AlCl₃, 2D form, +1% in-plane biaxial strain; GGA-PBEsol (remark: without LO-TO splitting); maximum zone-center phonon frequency (no LO-TO splitting) 493 cm⁻¹
NbZrC2 in P4/mmm, on the lattice of HfZrC2; GGA-PBEsol (remark: without LO-TO splitting); maximum zone-center phonon frequency (no LO-TO splitting) 573 cm⁻¹
cubic Pb₄SeS₃ in Pm3̄m, no. 221; GGA-PBEsol (remark: without LO-TO splitting); maximum zone-center phonon frequency (no LO-TO splitting) 112 cm⁻¹
tetragonal Ti₂CaBaO₆ in P4/mmm, no. 123, under biaxial strain of +1.5% in the (001) plane; GGA-PBEsol (remark: without LO-TO splitting); maximum zone-center phonon frequency (no LO-TO splitting) 786 cm⁻¹